compound & space group & case & functional & result \\
\hline
Ni₆FeMn & P4/mmm & +0.8% (001) biaxial strain & MEAM (force field) & strain energy 0.965 meV atom⁻¹; average in-plane normal stress (+ tensile, − compressive) 1.702 GPa \\
BaSrTi2O6 & Fm-3m & +3% biaxial strain in the (001) plane & GGA-PBE & strain energy 20.61 meV atom⁻¹; average in-plane normal stress (+ tensile, − compressive) 8.483 GPa \\
PtNiPdFe & P4/mmm & -1.2% (001) biaxial strain & EAM (force field) & strain energy 1.834 meV atom⁻¹; average in-plane normal stress (+ tensile, − compressive) -1.962 GPa \\
AlGaIn₂Sb₄ & R3m & +1% (0001) biaxial strain & GGA-PBEsol & strain energy 1.909 meV atom⁻¹; average in-plane normal stress (+ tensile, − compressive) 0.945 GPa \\
Mg2CdZnO4 & P4/mmm & -0.5% biaxial strain in the (100) plane & MACE-MPA-0 (machine-learned potential) & strain energy 0.386 meV atom⁻¹; average in-plane normal stress (+ tensile, − compressive) -1.133 GPa \\
Mg2GeSiO6 & R3 & -3.6% biaxial strain in the (0001) plane, other dimensions held & MACE-MPA-0+D3(BJ) (machine-learned potential) & strain energy 42.25 meV atom⁻¹; average in-plane normal stress (+ tensile, − compressive) -21.77 GPa \\
indium antimonide-I & - & uniaxial [110] strain of +2% & MACE-MPA-0 (machine-learned potential) & strain energy 1.978 meV atom⁻¹; uniaxial stress (+ tensile, − compressive) 0.870 GPa \\
ordered Si₀.₅Ge₀.₅ & P6₃mc & -4.5% (0001) biaxial strain & PET-OMat-S (machine-learned potential) & strain energy 53.32 meV atom⁻¹; average in-plane normal stress (+ tensile, − compressive) -9.205 GPa \\
ordered Ta₁.₅Nb₀.₅O₅ & Amm2 & +1.6% biaxial strain parallel to (001), zero out-of-plane strain & GGA-PBEsol & strain energy 4.739 meV atom⁻¹; average in-plane normal stress (+ tensile, − compressive) 3.052 GPa \\
ordered Ge₀.₂₅Si₀.₇₅O₂ & C2 & -2.4% (100) biaxial strain & MACE-MPA-0 (machine-learned potential) & strain energy 2.309 meV atom⁻¹; average in-plane normal stress (+ tensile, − compressive) -1.000 GPa \\
ordered Sn₀.₂₅Si₀.₂₅Ge₀.₅ & P4̄m2 & +2% biaxial strain parallel to (001), zero out-of-plane strain & DFT-LDA & strain energy 8.670 meV atom⁻¹; average in-plane normal stress (+ tensile, − compressive) 2.751 GPa \\
CuInRb₂Cl₆ & Fm3̄m & +2.4% (001) biaxial strain & PET-OMAD-S (machine-learned potential) & strain energy 2.460 meV atom⁻¹; average in-plane normal stress (+ tensile, − compressive) 0.567 GPa \\